First-principles data

According to MACE-MPA-0 (machine-learned potential), BaAu2SnS2Se2 [No. 5] has a lowest ω_opt(Γ) (< 0 if imaginary) of 31.17 cm-1.
At the r2SCAN level, CoGeSTe [No. 8] shows a lowest ω_opt(Γ) (< 0 if imaginary) of -80.72 cm-1.
At the BEEF-vdW level, Ca2ScTaO6 [No. 87] shows a lowest ω_opt(Γ) (< 0 if imaginary) of -146.3 cm-1.
At the r2SCAN level, Mn2SnSe4 [No. 65] (fixed Mn2SnS4 cell) shows a lowest ω_opt(Γ) (< 0 if imaginary) of 68.80 cm-1.